First-principles data

Formula, System, Method, Remark, "Core-level O 1s binding energy (from the vacuum level of the adsorbate-free surface, calibrated to one measured line) [eV]", Core-level O 1s binding-energy shift (relative to the substrate's own line) [eV], Initial-state part of the O 1s shift (relative to the substrate's own line) [eV], Final-state (screening) part of the O 1s shift (relative to the substrate's own line) [eV]
(101)-oriented α-cristobalite SiO₂ with a single-silanol surface concentration of 4.9 × 10¹⁴ cm⁻², "surface O atom (bonded to H and Si, and to Ru of the adsorbate; 0.1 Å above the adsorbate-free surface's top heavy atom) beside the adsorbed product of the step O-Ru(C5H5)* + N2H4 → O-Ru(NHNH2)* + CpH (earlier: RuCp2 binds at O-H and loses Cp as CpH), coverage 0.61 per nm²", r2SCAN ΔSCF on r2SCAN+rVV10 geometries, "its lab check passed, but had no case like this; the product may have lower forms", 539.76, 1.78, 1.55, 0.23